We ran harmonic transition-state theory on r2SCAN+rVV10//rev-vdW-DF2 on the reaction Ru(cymene)(tmm)* → Ru(CH2C(CH)CH2)(cymene)* + H* on Ru(0001) precovered with 3.8 NH per nm² (1.59 nm² cell, cymene: p-cymene, tmm: trimethylenemethane) (remark: the same calculation in rev-vdW-DF2 missed its lab check on clean surfaces' barriers; any barrier to entering the layer is left out; may be too fast, as any rise to the separated fragments isn't counted) and found that its log10 of the reaction probability per collision from the gas (300 °C, if the layer doesn't block it) is 0.0.
We ran harmonic transition-state theory on RPBE//rev-vdW-DF2 on the reaction Rh(EtCp)(cod)* → Rh(cod)* + (EtCp)* on Rh(211) precovered with 7.9 NH per nm² (1.78 nm² cell, cod: 1,5-cyclooctadiene) (remark: any barrier to entering the layer is left out; only an estimate, as no saddle converged; may be too fast, as any rise to the separated fragments isn't counted) and found that its log10 of the reaction probability per collision from the gas (300 °C, if the layer doesn't block it) is -34.9.
We ran harmonic transition-state theory on rev-vdW-DF2 on the reaction SiH3N(CH3)2* → SiH2N(CH3)2* + H* on Si-terminated TaSi2(10-12) precovered with 3.9 N(CH3)2 per nm² (1.53 nm² cell) (remark: this method missed its lab check on clean surfaces' barriers; the layer rearranges into a higher form than its reference, and a lower one may exist; any barrier to entering the layer is left out; no saddle, as the path falls straight to the products; may be too fast, as any rise to the separated fragments isn't counted) and found that its log10 of the reaction probability per collision from the gas (300 °C, if the layer doesn't block it) is -2.7.
When *HCHO → *HCO + *H on Ir(111) predosed with chlorine to 7.8 atoms nm⁻² (1.03 nm² cell) is calculated with harmonic transition-state theory on r2SCAN+rVV10//rev-vdW-DF2 (remark: the same calculation in rev-vdW-DF2 missed its lab check on clean surfaces' barriers; the layer rearranges into a higher form than its reference, and a lower one may exist; the search may have missed a lower arrangement of the layer; any barrier to entering the layer is left out), the log10 of the reaction probability per collision from the gas (300 °C, if the layer doesn't block it) is -2.8.
We ran harmonic transition-state theory on RPBE//rev-vdW-DF2 on the reaction MoOF4* → MoF4* + O* on Mo(110) precovered with 10.7 O per nm² (1.12 nm² cell) (remark: the layer has a lower arrangement that the search missed; the layer rearranges into a higher form than its reference, and a lower one may exist; may be too fast, as any rise to the separated fragments isn't counted) and found that its log10 of the reaction probability per collision from the gas (300 °C, if the layer doesn't block it) is -16.4.